First-principles data

gaseous TaF2Cl2, name: dichlorodifluorotantalum | ωB97M-V//ωB97X-D3(BJ) | ΔE_relax (cation, neutral geometry → cation geometry): -0.88 eV | energy change of the anion on relaxation from the neutral geometry: -1.04 eV
gaseous CFClBr2, name: dibromochlorofluoromethane | ωB97M-V//ωB97X-D3(BJ) | energy change on relaxation and rearrangement of the cation after vertical ionization: -0.44 eV | energy change of the anion on relaxation from the neutral geometry: -1.18 eV
gaseous ReO3Br, name: bromotrioxorhenium | ωB97M-V//ωB97X-D3(BJ) | ΔE_relax (cation, neutral geometry → cation geometry): -0.18 eV | energy change of the anion on relaxation from the neutral geometry: -0.51 eV
gaseous AlMe(NH2)2, name: diamido(methyl)aluminium | ωB97M-V//ωB97X-D3(BJ) | ΔE_relax (cation, neutral geometry → cation geometry): -0.28 eV
gaseous Y(EtCp)2, name: bis(ethylcyclopentadienyl)yttrium | ωB97M-V//ωB97X-D3(BJ) | energy change on relaxation and rearrangement of the cation after vertical ionization: -0.38 eV
gaseous ZrCpCl, name: chloro(cyclopentadienyl)zirconium | ωB97M-V//ωB97X-D3(BJ) | ΔE_relax (cation, neutral geometry → cation geometry): -0.04 eV
gaseous Ti(O)H2, name: dihydridooxotitanium | ωB97M-V//ωB97X-D3(BJ) | energy change on relaxation and rearrangement of the cation after vertical ionization: -3.85 eV | energy change of the anion on relaxation from the neutral geometry: -0.37 eV
gaseous TaH4, name: tantalum tetrahydride | ωB97M-V//ωB97X-D3(BJ) | ΔE_relax (cation, neutral geometry → cation geometry): -0.11 eV | energy change of the anion on relaxation from the neutral geometry: -0.07 eV
gaseous Pt(MeCp), name: (methylcyclopentadienyl)platinum | ωB97M-V//ωB97X-D3(BJ) | ΔE_relax (cation, neutral geometry → cation geometry): -0.42 eV | anion energy change on relaxation from the neutral geometry (with rearrangement): -0.29 eV
gaseous MgCl(OtBu), name: (tert-butoxo)chloromagnesium | ωB97M-V//ωB97X-D3(BJ) | ΔE_relax (cation, neutral geometry → cation geometry): -0.49 eV | energy change of the anion on relaxation from the neutral geometry: -0.47 eV
gaseous AlHEt, name: ethylhydridoaluminium | ωB97M-V//ωB97X-D3(BJ) | ΔE_relax (cation, neutral geometry → cation geometry): -0.82 eV | energy change of the anion on relaxation from the neutral geometry: -0.30 eV
gaseous AcOEt, name: ethyl acetate | ωB97M-V//ωB97X-D3(BJ) | ΔE_relax (cation, neutral geometry → cation geometry): -0.35 eV
gaseous W(SiMe3)F5, name: pentafluoro(trimethylsilyl)tungsten | ωB97M-V//ωB97X-D3(BJ) | energy change on relaxation and rearrangement of the cation after vertical ionization: -3.01 eV | energy change of the anion on relaxation from the neutral geometry: -0.67 eV
gaseous BH(OH), name: hydrido(hydroxo)boron | ωB97M-V//ωB97X-D3(BJ) | ΔE_relax (cation, neutral geometry → cation geometry): -1.45 eV
gaseous CoOI2, name: diiodooxocobalt | ωB97M-V//ωB97X-D3(BJ) (remark: a ground state's spin is unsure) | energy change on relaxation and rearrangement of the cation after vertical ionization: -1.05 eV
gaseous IrClBr3, name: tribromochloroiridium | ωB97M-V//ωB97X-D3(BJ) (remark: a ground state's spin is unsure; spin-contaminated) | ΔE_relax (cation, neutral geometry → cation geometry): -0.45 eV | energy change of the anion on relaxation from the neutral geometry: -0.89 eV